Crystal & System & Method & Remark & Result \\
\hline
a-In-Zn-O (cation ratio In:Zn = 5:1) & In atom (bonded to 6 O at 2.08 to 2.26 Å), defect-free, quenched sample 7 & r²SCAN with semicore states & such values missed their lab check, which had only other elements; a learned potential made the glass & quadrupole coupling constant C_Q of ¹¹⁵In -176 MHz \\
In-Ga-Zn oxide (amorphous, 3:2:1 metal atomic ratio) & In atom (bonded to 6 O; 2.63 Å from the defect) at interstitial H (charge +1; as a hydroxyl; nearest metals Ga at 2.4 Å, In at 2.6 Å, Ga at 2.7 Å, Ga at 3.1 Å and Ga at 3.2 Å) & r2SCAN & such values missed their lab check, which had only other elements; a learned potential made the glass; includes a lasting rearrangement of the glass & quadrupole coupling constant C_Q of ¹¹⁵In 121 MHz; asymmetry parameter η of the electric field gradient tensor 0.69 \\
amorphous In-Ga oxide (In:Ga = 3:1) & In atom (bonded to 6 O; 2.80 Å from the defect) at interstitial H (charge +1; as a hydroxyl; nearest metals Ga at 2.4 Å, In at 2.6 Å, In at 2.7 Å, In at 2.8 Å and In at 3.1 Å) & r2SCAN & such values missed their lab check, which had only other elements; a learned potential made the glass & quadrupole coupling constant C_Q of ¹¹⁵In -239 MHz; asymmetry parameter η of the electric field gradient tensor 0.45 \\
amorphous In$_2$O$_3$ & In atom (bonded to 5 O and 1 H; to 6 O without the defect; 2.08 Å from the defect) at interstitial H (charge -1; as H on metal; nearest metals In at 1.9 Å, In at 2.1 Å, In at 2.9 Å, In at 3.3 Å and In at 3.4 Å) & LAK on r²SCAN geometries & such values missed their lab check, which had only other elements; a learned potential made the glass; usually not the lowest form at this charge & quadrupole coupling constant C_Q of ¹¹⁵In -276 MHz \\
In-Ga-Zn oxide (amorphous, 1:2:1 metal atomic ratio) & In atom (bonded to 5 O at 2.15 to 2.22 Å), defect-free, quenched sample 7 & r²SCAN with semicore states & such values missed their lab check, which had only other elements; a learned potential made the glass & quadrupole coupling constant C_Q of ¹¹⁵In -168 MHz \\
amorphous InGaZnO4 (cooled at 270 K/ps) & In atom (bonded to 6 O; 2.98 Å from the defect) at interstitial H (charge +1; as a hydroxyl; nearest metals Zn at 2.3 Å, Zn at 2.5 Å, Ga at 2.7 Å, Ga at 3.0 Å and In at 3.0 Å) & LAK on r²SCAN geometries & such values missed their lab check, which had only other elements; a learned potential made the glass & quadrupole coupling constant C_Q of ¹¹⁵In -174 MHz \\
In-Ga-Zn oxide (amorphous, 5:1:6 metal atomic ratio) & In atom (bonded to 4 O and 1 H; to 6 O without the defect; 2.05 Å from the defect) at an O vacancy holding one H (charge -1; as H on metal; the missing O was bonded to 4 In; nearest metals In at 1.5 Å, In at 2.1 Å, In at 2.2 Å, In at 2.5 Å and Zn at 3.7 Å) & LAK on r²SCAN geometries & such values missed their lab check, which had only other elements; a learned potential made the glass; it may ionize in a larger cell; metals trap two of the electrons, and in HSE06 such forms are almost never as stable as charge +1 & quadrupole coupling constant C_Q of ¹¹⁵In 293 MHz \\
In-Ga-Zn oxide (amorphous, 3:1:1 metal atomic ratio) & In atom (bonded to 6 O at 2.05 to 2.38 Å), defect-free, quenched sample 8 & LAK on r²SCAN geometries & such values missed their lab check, which had only other elements; a learned potential made the glass & quadrupole coupling constant C_Q of ¹¹⁵In 180 MHz \\
In-Ga-Zn oxide (amorphous, 4:1:1 metal atomic ratio) & In atom (bonded to 5 O at 2.07 to 2.33 Å), defect-free, quenched sample 7 & r²SCAN with semicore states & such values missed their lab check, which had only other elements; a learned potential made the glass & quadrupole coupling constant C_Q of ¹¹⁵In 91 MHz \\
a-In-Zn-O (cation ratio In:Zn = 2:1) & In atom (bonded to 5 O; 2.85 Å from the defect) at interstitial H (charge +1; as a hydroxyl; nearest metals Zn at 2.5 Å, In at 2.6 Å, In at 2.6 Å, Zn at 2.7 Å and In at 2.8 Å) & LAK on r²SCAN geometries & such values missed their lab check, which had only other elements; a learned potential made the glass & quadrupole coupling constant C_Q of ¹¹⁵In 75 MHz \\
amorphous In-Ga oxide (In:Ga = 2:1) & In atom (bonded to 5 O at 2.03 to 2.30 Å), defect-free, quenched sample 3 & LAK on r²SCAN geometries & such values missed their lab check, which had only other elements; a learned potential made the glass & quadrupole coupling constant C_Q of ¹¹⁵In -354 MHz \\
a-In-Ga-O (cation ratio In:Ga = 1:1) & In atom (bonded to 6 O; 3.91 Å from the defect) at an O vacancy (charge 0; the missing O was bonded to 3 In and 1 Ga; nearest metals In at 1.7 Å, Ga at 1.8 Å, In at 2.2 Å, In at 2.6 Å and Ga at 3.0 Å) & LAK on r²SCAN geometries & such values missed their lab check, which had only other elements; a learned potential made the glass & quadrupole coupling constant C_Q of ¹¹⁵In 248 MHz \\
In-Ga-Zn oxide (amorphous, 2:3:1 metal atomic ratio) & In atom (bonded to 6 O; 2.34 Å from the defect) at interstitial H (charge -1; as a hydroxyl; nearest metals In at 2.3 Å, Ga at 2.5 Å, Ga at 2.6 Å, Ga at 2.7 Å and Zn at 3.0 Å) & r2SCAN & such values missed their lab check, which had only other elements; a learned potential made the glass; metals trap two of the electrons, and in HSE06 such forms are almost never as stable as charge +1; includes a lasting rearrangement of the glass & quadrupole coupling constant C_Q of ¹¹⁵In 116 MHz; asymmetry parameter η of the electric field gradient tensor 0.85 \\
a-In-Ga-O (cation ratio In:Ga = 1:2) & In atom (bonded to 4 O; 3.12 Å from the defect) at interstitial H (charge -1; as H on metal; nearest metals In at 1.7 Å, In at 2.3 Å, Ga at 3.0 Å, In at 3.1 Å and Ga at 3.1 Å) & LAK on r²SCAN geometries & such values missed their lab check, which had only other elements; a learned potential made the glass; usually not the lowest form at this charge & quadrupole coupling constant C_Q of ¹¹⁵In -291 MHz \\
amorphous In-Ga-Zn oxide (In:Ga:Zn = 1:1:2) & In atom (bonded to 5 O at 2.08 to 2.29 Å), defect-free, quenched sample 8 & r²SCAN with semicore states & such values missed their lab check, which had only other elements; a learned potential made the glass & quadrupole coupling constant C_Q of ¹¹⁵In 271 MHz \\
a-In-Zn-O (cation ratio In:Zn = 1:5) & In atom (bonded to 5 O and 1 H; to 6 O without the defect; 2.08 Å from the defect) at an O vacancy holding one H (charge -1; as H on metal; the missing O was bonded to 2 In and 2 Zn; nearest metals Zn at 1.8 Å, In at 2.3 Å, In at 2.4 Å, Zn at 2.7 Å and Zn at 3.6 Å) & r2SCAN & such values missed their lab check, which had only other elements; a learned potential made the glass; it may ionize in a larger cell; metals trap two of the electrons, and in HSE06 such forms are almost never as stable as charge +1 & quadrupole coupling constant C_Q of ¹¹⁵In -334 MHz; asymmetry parameter η of the electric field gradient tensor 0.24 \\
In-Ga-Zn oxide (amorphous, 10:1:1 metal atomic ratio) & In atom (bonded to 5 O at 2.10 to 2.24 Å), defect-free, quenched sample 7 & r²SCAN with semicore states & such values missed their lab check, which had only other elements; a learned potential made the glass; the sign means little, as η is near 1 & quadrupole coupling constant C_Q of ¹¹⁵In 220 MHz \\
amorphous In-Ga-Zn oxide (In:Ga:Zn = 5:1:3) & In atom (neighbours O at 2.12, 2.18, 2.21, 2.25 and 2.26 Å; H at 1.95 Å; nearest metal In at 3.10 Å; 1.95 Å from the defect) at an O vacancy holding one H (charge +1; as H on metal; the missing O was bonded to 4 In; nearest metals In at 2.0 Å, In at 2.0 Å, In at 2.3 Å, In at 3.6 Å and In at 3.6 Å) & r2SCAN & such values missed their lab check, which had only other elements; a learned potential made the glass & quadrupole coupling constant C_Q of ¹¹⁵In 87 MHz; asymmetry parameter η of the electric field gradient tensor 0.57 \\
a-In-Ga-O (cation ratio In:Ga = 1:5) & In atom (bonded to 6 O; 2.83 Å from the defect) at interstitial H (charge -1; as H on metal; nearest metals Ga at 1.5 Å, Ga at 2.6 Å, Ga at 2.7 Å, In at 2.8 Å and Ga at 3.1 Å) & r2SCAN & such values missed their lab check, which had only other elements; a learned potential made the glass; usually not the lowest form at this charge; includes a lasting rearrangement of the glass & quadrupole coupling constant C_Q of ¹¹⁵In -148 MHz; asymmetry parameter η of the electric field gradient tensor 0.77 \\
a-In-Zn-O (cation ratio In:Zn = 1:2) & In atom (with a share of the trapped electrons; neighbours O at 2.18, 2.19, 2.20 and 2.46 Å; nearest metal Zn at 2.54 Å; 3.93 Å from the defect) at interstitial H (charge -1; as a hydroxyl; nearest metals Zn at 2.3 Å, Zn at 2.5 Å, In at 2.6 Å, In at 2.6 Å and In at 2.8 Å) & LAK on r²SCAN geometries & such values missed their lab check, which had only other elements; a learned potential made the glass; it may ionize in a larger cell; metals trap two of the electrons, and in HSE06 such forms are almost never as stable as charge +1; includes a lasting rearrangement of the glass & quadrupole coupling constant C_Q of ¹¹⁵In -283 MHz; asymmetry parameter η of the electric field gradient tensor 0.19 \\
In-Ga-Zn oxide (amorphous, 2:1:3 metal atomic ratio) & In atom (bonded to 6 O; 3.98 Å from the defect) at an O vacancy holding one H (charge -1; as H on metal; the missing O was bonded to 2 In and 1 Ga; nearest metals In at 1.9 Å, Ga at 1.9 Å, In at 2.4 Å, Zn at 2.6 Å and Zn at 3.3 Å) & r2SCAN & such values missed their lab check, which had only other elements; a learned potential made the glass; it may ionize in a larger cell; metals trap two of the electrons, and in HSE06 such forms are almost never as stable as charge +1; the sign means little, as η is near 1 & quadrupole coupling constant C_Q of ¹¹⁵In -326 MHz; asymmetry parameter η of the electric field gradient tensor 0.98 \\
In-Ga-Zn oxide (amorphous, 4:2:3 metal atomic ratio) & In atom (bonded to 5 O; 2.91 Å from the defect) at interstitial H (charge +1; as a hydroxyl; nearest metals In at 2.6 Å, In at 2.7 Å, In at 2.8 Å, In at 2.9 Å and Ga at 3.1 Å) & LAK on r²SCAN geometries & such values missed their lab check, which had only other elements; a learned potential made the glass & quadrupole coupling constant C_Q of ¹¹⁵In -126 MHz \\
In-Ga-Zn oxide (amorphous, 1:4:1 metal atomic ratio) & In atom (bonded to 6 O; to 5 O without the defect; 3.84 Å from the defect) at an O vacancy (charge 0; the missing O was bonded to 1 In, 1 Ga and 1 Zn; nearest metals Ga at 1.5 Å, In at 1.8 Å, Zn at 2.5 Å, Ga at 3.3 Å and Ga at 3.5 Å) & r2SCAN & such values missed their lab check, which had only other elements; a learned potential made the glass & quadrupole coupling constant C_Q of ¹¹⁵In 190 MHz; asymmetry parameter η of the electric field gradient tensor 0.71 \\
In-Ga-Zn oxide (amorphous, 1:3:2 metal atomic ratio) & In atom (bonded to 5 O; 3.86 Å from the defect) at an O vacancy holding one H (charge -1; as H on metal; the missing O was bonded to 2 Ga and 1 Zn; nearest metals Ga at 1.6 Å, Zn at 1.7 Å, Ga at 1.9 Å, Ga at 2.9 Å and Zn at 3.4 Å) & LAK on r²SCAN geometries & such values missed their lab check, which had only other elements; a learned potential made the glass; it may ionize in a larger cell; metals trap two of the electrons, and in HSE06 such forms are almost never as stable as charge +1 & quadrupole coupling constant C_Q of ¹¹⁵In 267 MHz \\
a-In-Zn-O (cation ratio In:Zn = 1:3) & In atom (bonded to 5 O; 2.62 Å from the defect) at interstitial H (charge +1; as a hydroxyl; nearest metals Zn at 2.4 Å, Zn at 2.4 Å, Zn at 2.6 Å, Zn at 2.6 Å and In at 2.6 Å) & HSE06 on r²SCAN geometries & such values missed their lab check, which had only other elements; a learned potential made the glass & quadrupole coupling constant C_Q of ¹¹⁵In 215 MHz \\